First-principles data

Q: What does DFT-r2SCAN give for a (213̄0)-oriented surface of zirconium nitride (ZrN) (P6₃/mmc)?
A: The electron work function is 3.56 eV.
In the lab, ZrN (Fm-3m) shows a work function of 3.9 eV.